| compound | symmetry | functional | volume [Å³/atom] |
|---|---|---|---|
| monoclinic NbRe₂Ta | P2/m, monoclinic | DFT (PBE) | 16.3 |